First-principles data

1. Cs2Np2(PO4)F7 (space group P21/c, monoclinic): r2SCAN formation energy relative to the convex hull 0.0 meV/atom, cohesive energy Ec 5.38 eV per atom, mass density 6.11 g cm⁻³, formation energy with SOC -3.444 eV per atom